Computed values

The reaction [C5H9O2]* + MoCl5 → Cl* + [C5H9O2]MoCl4 at a full inhibitor layer of pivalic acid (bound by tBuCOOH + OH* → C5H9O2* + H2O; 2.8 per nm²) on amorphous SiO2 with 4.1 OH per nm² (1.45 nm² cell, gas at 10 Pa) was studied in transition-state theory on optB88-vdW//r²SCAN+rVV10 (remark: not checked against measurements; an unconfirmed saddle; one patch of a glass that a learned potential made; the slab has a lower form; with estimated vibrations), where its Arrhenius activation energy of the reaction from the adsorbed state (400 °C) equals 1.05 eV, its log10 of the rate constant of the reaction from the adsorbed state in s⁻¹ (400 °C) equals 5.3, its log10 of the reverse rate constant in s⁻¹ (400 °C) equals 5.9 and its log10 of the reaction probability per collision (400 °C) equals -4.4.

Within rev-vdW-DF2, antimony ad-atom on a single freestanding sheet of 2H-phase WSe2 (remark: such values missed their lab check) is found to have a transition level above valence band (+1/0) of 0.09 eV, a transition level below conduction band (+1/0) of 1.51 eV, a transition level relative to the vacuum level (+1/0) of -5.23 eV, a transition level above valence band (0/-1) of 1.45 eV, a transition level below conduction band (0/-1) of 0.14 eV and a transition level relative to the vacuum level (0/-1) of -3.86 eV.

a single gas-phase pair of neutral C and V atoms (lowest electronic state found, relative to the separate atoms) was studied in scalar-relativistic CCSD(T) (remark: not checked against measurements), where its interaction energy (0.35 Å apart) equals 857.8 eV, its interaction energy (0.4 Å apart) equals 618.1 eV, its interaction energy (0.45 Å apart) equals 458.5 eV, its interaction energy (0.5 Å apart) equals 343.5 eV, its interaction energy (0.6 Å apart) equals 189.6 eV and its interaction energy (0.7 Å apart) equals 103.5 eV.

the polar Pca2₁ phase of Hf0.5Zr0.5O2 with 12.5 cat.% La and compensating vacancies on 3.12% of O sites ((111) film at 0% biaxial strain, one quasi-random Hf14Zr14La4O62 cell) was studied in LDA (remark: not checked against measurements; the polar phase is strongly distorted), where its lattice constant a equals 5.212 Å, its lattice constant b equals 5.083 Å and its lattice constant c equals 5.125 Å.

Within harmonic transition-state theory on optB88-vdW//rev-vdW-DF2, the reaction SiBr2I2* → SiBr2I* + I* on Si-terminated tetragonal MoSi2(112) (remark: the same calculation in rev-vdW-DF2 missed its lab check on barriers) is found to have a log10 of the backward rate constant in s⁻¹ (300 °C, per site at unit coverages) of 4.1 and a log10 of the reaction probability per collision from the gas (300 °C) of 0.0.

Within LDA on r²SCAN+rVV10 geometries, a freestanding (011)-oriented ZrO2 thin film 3 cation layers thick, cut from the ferroelectric orthorhombic Pca2_1 phase (polar axis c, bare, faces named by its polarization as cut) (remark: not checked against measurements) is found to have an energy of the crystal that it was cut from relative to the bulk monoclinic (P21/c) phase of 40.1 meV per cation.

a rutile TiO2 supercell (16 formula units) with 1 Mg substituting for Ti and 2 F for O (lowest arrangement found, stress-free, space group C2/m, the ideal rutile cell's axes a ≤ b) was studied in LDA (remark: the same calculation in PBEsol on the r2SCAN+rVV10 structure missed its lab check), where its optical permittivity along a equals 6.65, its optical permittivity along b equals 6.65 and its optical permittivity along c equals 8.05.

dissociative electron attachment to gas-phase YI3 yielding I⁻ and YI2 was studied in PBE0-D3(BJ)//ωB97X-D3(BJ) (remark: not checked against measurements), where its thermochemical threshold energy at 0 K equals 0.91 eV.

V_O–N complex near the a-Al2O3/a-InGaZn4O7 interface (0.1 Å into the amorphous Al2O3 from interface 1) was studied in r2SCAN (remark: one site in one model; the glass itself may hold the carrier; the same calculation in HSE06 missed its lab check), where its transition level above valence band of amorphous InGaZn4O7 (+1/-1) equals 0.68 eV.

Within HSE06, Ag on Ga's site in beta-Ga2O3 [C2/m] (on the Ga site with 6 O neighbours at a mean 2.00 Å, net spin 1 μB at charge -1 and 0 μB at charge -2) (remark: such values missed their lab check) is found to have a relaxation energy (charge -1, from the geometry of charge -2) of 1.29 eV, a Huang Rhys factor (charge -1, from the geometry of charge -2) of 42, an effective phonon energy (charge -1, along the -1/-2 configuration coordinate) of 26 meV, a relaxation energy (charge -2, from the geometry of charge -1) of 1.29 eV, a Huang Rhys factor (charge -2, from the geometry of charge -1) of 46 and an effective phonon energy (charge -2, along the -1/-2 configuration coordinate) of 23 meV.

one Pd adatom on unsupported graphene with a four-atom hole (a C and its three first neighbours) whose 6 dangling bonds are each passivated by one H was studied in RPBE on r²SCAN+rVV10 geometries (remark: not checked against measurements; leaving the opening costs more), where its barrier to pass through the sheet from where it lands equals 0.46 eV.

Within LAK on r²SCAN geometries, an In atom (bonded to 5 O and 1 H; to 6 O without the defect; 2.21 Å from the defect) at an O vacancy holding two H (charge +2; as one H on metal and a hydroxyl; the missing O was bonded to 2 In and 2 Zn; nearest metals Zn at 1.9 Å, In at 2.0 Å, In at 2.3 Å, Zn at 3.0 Å and Zn at 3.5 Å) in amorphous InZnO_x (In/Zn = 1/2) (remark: such values missed their lab check, which had only other elements; a learned potential made the glass) is found to have a quadrupole coupling C_Q of ¹¹⁵In of 130 MHz.

The reaction SiH2Cl* + H* → SiH2* + HCl(g) (elimination from an adsorbed fragment; the group's Cl leaves with the other site's H) at two neighbouring atoms of a step's edge (Si-SiH2Cl and Si-H) on otherwise H-terminated Si(001)-(2×1) with nonrebonded SB steps (4.73 nm² cell) was studied in HSE06-D3(BJ)//r²SCAN+rVV10 with a ωB97M-V cluster correction (remark: not checked against measurements; the path's product lies well above the lowest), where its reaction energy (to the separated products) equals 3.65 eV, its reaction energy (to the adsorbed products, before desorption) equals 3.27 eV and its desorption energy of the gaseous product equals 0.38 eV.

the pre-reaction complex of the gas-phase protolysis RhCl(CO)2 + HN(CH3)2 → Rh(N(CH3)2)(CO)2 + HCl (singlet) was studied in ωB97M-V//ωB97X-D3(BJ) (remark: not checked against measurements), where its enthalpy at 298 K relative to the separated reactants equals -170.8 kJ/mol.

The reaction N-H* + MoCl5 → N-MoCl4* + HCl at a full inhibitor layer of 2,2,6,6-tetramethyl-3,5-heptanedione (enol) (bound by Hthd + NH2* → C11H19O2* + NH3; 1.7 per nm²), less one molecule per cell, on a-Si3N4 with 4.3 NH2/nm² and 4.3 NH/nm² (1.16 nm² cell) was studied in rev-vdW-DF2//r²SCAN+rVV10 (remark: not checked against measurements; its edge-sharing tetrahedra may be unusually reactive; one patch of a glass that a learned potential made; the reference layer relaxed to a lower form; the slab has a lower form), where its reaction energy (from the separated reactants to the adsorbed products) equals -1.09 eV and its reaction energy (from the separated reactants to the separated products) equals -0.15 eV.

an O vacancy with 2 Al in place of Zr and Hf beside it near the interface of orthorhombic Hf0.5Zr0.5O2(100) on amorphous SiO2 (0.7 Å into the orthorhombic Hf0.5Zr0.5O2 from interface 1) was studied in HISS (remark: one site in one model; a hybrid's energy for a metal is a doubtful reference; not checked against measurements), where its passivation reaction energy (negative if exothermic) exchanging atoms with fcc Al, hcp Zr and hcp Hf (Fermi level at mid-gap of orthorhombic Hf0.5Zr0.5O2) equals 4.55 eV.